Ru3RhAl4 (space group No. 65) by hybrid DFT (HSE06) → DOS near E_F (about ±0.2 eV) 0.338 states/eV per atom
K2ZrF6 (space group No. 189) by DFT (r2SCAN) (remark: without LO-TO splitting) → maximum zone-center phonon frequency (no LO-TO splitting) 493 cm⁻¹
Al3B4N5As2 (space group No. 44) by PET-OMAD-S (machine-learned potential) → ΔE_f -0.6 eV atom⁻¹
NiAgCu2 (space group P2/m) by hybrid DFT (HSE06) (remark: doubtful: it includes the strain energy of another functional's geometry) → ΔE_f 0.2 eV atom⁻¹
Cu2Ga2S5 (space group No. 194) by rev-vdW-DF2 → DOS near E_F (about ±0.4 eV) 0.468 states/eV per atom
KTaSe2 (space group No. 194) by DFT-PBEsol → minimum optical phonon frequency ω_min at the Γ point (imaginary modes negative) 34.35 cm⁻¹
Ba4ZnCuF12 (space group No. 12) by HSE12s → calculated band gap 6.2 eV
YLuTa2N4O2 (space group Fmm2), on the lattice of LaLuTa2N4O2 by mBEEF → directionally averaged hole effective mass (harmonic mean) 0.369 m0, median optical transition energy 4.884 eV
Zr3In2S6 (space group No. 12), -2.25% biaxial strain in the (010) plane by DFT (r2SCAN) → DOS near E_F (about ±0.4 eV) 0.372 states/eV per atom, strain energy per atom 7.622 meV per atom, average in-plane stress (σ_xx + σ_yy)/2 (tensile > 0) -2.285 GPa
2H-YCuO2, -2.4% biaxial strain in the (10-10) plane by LAK (remark: doubtful) → directionally averaged hole effective mass (harmonic mean) 3.204 m0
IrNi7Ge4 (space group No. 164) by DFT-PBEsol → DOS near E_F (about ±0.4 eV) 0.550 states/eV per atom
ordered Al0.5Ga0.5In3N3Sb (space group No. 8), on the lattice of AlGaIn6N6As2 by DFT (r2SCAN) → DOS near E_F (about ±0.4 eV) 0.142 states/eV per atom
Ni2SnSb (space group No. 187), +1.5% biaxial strain in the (11-20) plane by DFT (r2SCAN) → cell parameter a 3.966 Å, c lattice constant 5.142 Å, crystallographic density D_x 8.615 g/cm³, mean nearest-neighbor separation 2.573 Å, minimum first-shell distance around Sb 2.599 Å, maximum first-shell bond length around antimony 2.612 Å
MnAgIn2Te4 (space group No. 121) by PET-OMat-S (machine-learned potential) → volume 35 A^3/atom
InGa2Sb3N6 (space group No. 38) by WC (remark: doubtful: it includes the strain energy of another functional's geometry) → ΔE_f 0.3 eV atom⁻¹
Mg5Zr3 (space group No. 139) by SOGGA11 → ΔE_f 0.1 eV atom⁻¹